DFT results

| Crystal | System | Theory | Remark | Energy of the final state relative to the neutral dangling bond alone and NH3 in the gas [eV] |
|---|---|---|---|---|
| a Si dangling bond (backed by two Si and one O) near the interface of HfO2 on Si(001) | 0.4 Å into the Si from interface 1, the upper (001) face of Si against HfO2, total charge 0, reaction: Si• + NH3 → Si-NH2 + H | r²SCAN+rVV10 | one path at one site in one model; the bonds that change differ from those named; the released atom ends up bonded, not free; the products have a lower arrangement; not checked against measurements | -0.12 |